Crystal & Space group & System & Theory & Remark & Result \\
\hline
CsKPdH4 & I-4m2 & - & HSE06 & - & E$_f$ -0.34 eV atom⁻¹ \\
In$_3$Cu$_8$Ag & P3m1 & $\mathrm{V_{Cu}}$[0] center (site 4 of 4), 36-atom cell & r2SCAN+D4 & - & density of states within about 0.4 eV of the Fermi energy 0.319 states/eV per atom \\
MgCuP & F-43m & (110) surface, 8.2 Å film & HSE06 & - & average nearest-neighbor distance ⟨d$_{NN}$⟩ 2.439 Å; slab thickness between the outermost nuclei 6.261 Å; shortest interatomic distance d$_{min}$ 2.355 Å \\
gamma-AlTi & - & $\mathrm{Gd_{Ti}}$ center, 1 in 16 & r2SCAN & - & density of states within about 0.4 eV of the Fermi energy 0.657 states/eV per atom; degree of spin polarisation around E$_F$ -2.21 %; net μ$_{spin}$ per cell 12.45 μB; maximum local spin moment 7.405 μB \\
Cu$_5$Pt$_2$ & C2/c & - & PET-OMat-S (machine-learned potential) & - & K$_0$ 168 GPa \\
Ti$_2$HfC$_2$N & I4mm & - & PBEsol & - & elastic stiffness coefficient c$_{33}$ 595.4 GPa; elastic stiffness coefficient c$_{44}$ 189.7 GPa; ν$_{VRH}$ 0.194; isotropic aggregate V$_P$ 8.086 km/s; polycrystalline transverse sound velocity 4.983 km/s; Debye temperature (elastic) 746.2 K \\
Au$_3$YCa$_2$(010) & Cmmm & 22.8 Å film & PBEsol & - & γ$_{surf}$ 0.73 J/m² \\
CdFe$_2$Mn & P4/mmm & $\mathrm{Mg_{Mn}}$ center, 1 in 8 & PBEsol & - & density of states within about 0.4 eV of the Fermi energy 0.980 states/eV per atom; degree of spin polarisation around E$_F$ -38.88 %; net μ$_{spin}$ per cell 62.45 μB; maximum local spin moment 3.393 μB \\
Sn2GeSi2 & C2/m & - & rev-vdW-DF2 & doubtful & density of states within about 0.4 eV of the Fermi energy 0.181 states/eV per atom \\
Sc3Rh2Al & P4/mmm & neutral Rh-on-Sc antisite (next to 4 Al, 4 Rh and 6 Sc), 24-atom cell & PBEsol & - & density of states within about 0.4 eV of the Fermi energy 0.560 states/eV per atom \\
InAu2Sb & P4/mmm & (110) surface, 8.4 Å film & MS-B86bl & doubtful & density of states within about 0.2 eV of the Fermi energy 0.359 states/eV per atom \\
LiH$_3$NI & P2$_1$ & - & mBJ & - & calculated widest DOS gap near the Fermi level E$_F$ 6.120 eV; calculated energy of the lowest unoccupied state relative to the highest occupied state 6.120 eV \\
vacancy-ordered double perovskite Rb2PtCl6 & Fm-3m & K substituting for Rb, 1 in 8 & r2SCAN & - & substitution energy E$_{sub}$ 0.16 eV \\
Al$_3$CuAu$_2$Hf$_3$ & P31m & $\mathrm{Al_{Hf}}$[0] center, 27-atom cell, from the pure elements & HSE06 & doubtful: it includes the strain energy of another functional's geometry & formation enthalpy 0.92 eV \\
ordered Ge$_{2.5}$Si$_{1.5}$C(100) & Imm2 & 3.6 Å film & PBEsol & - & γ$_{surf}$ 0.96 J/m² \\
CuAg$_8$(0001) & P$\bar{3}$1m & 20.8 Å film & HSE06 & - & calculated E$_{gap}$ 0.00 eV \\